At the HSE06 hybrid DFT level, In₃Os [P4₂/mnm, No. 136] shows a calculated minimum direct energy gap of 1.224 eV, an arithmetic mean of the Voigt and Reuss shear moduli of 63.58 GPa, a VRH Young's modulus of 159.3 GPa, an elastic constant C11 of 190.3 GPa, an elastic constant C12 of 71.94 GPa and an elastic constant C13 of 76.31 GPa.

According to GW (G0W0 from r2SCAN), GaB₂P₃ [P3m1, No. 156] (at 4 GPa) has a calculated minimum direct energy gap of 2.177 eV.